Simulation summary

| Crystal | Symmetry | System | Theory | Remark | Result |
|---|---|---|---|---|---|
| Mg₂SeTe | No. 123 | (110) surface, 17.1 Å thin film | LDA | doubtful: it includes the strain energy of another functional's geometry | surface energy 0.3 J/m² |
| orthorhombic tungsten diphosphide | - | Cd at the W position (Cd_W), on 1 of 12 sublattice sites | HSE06 | - | DOS near EF (about ±0.4 eV) 0.146 states/eV per atom |
| Ti3TaPt2Al6 | Imm2 | neutral Ti vacancy (next to 10 Al and 2 Ti), 24-atom cell, from the pure elements | r2SCAN+rVV10+SOC | doubtful: it includes the strain energy of another functional's geometry | defect formation energy 2.6 eV |
| TiVO4 | C2221 | (110) surface, 9.2 Å film | HSE06 | - | calculated band gap Eg 1.8 eV |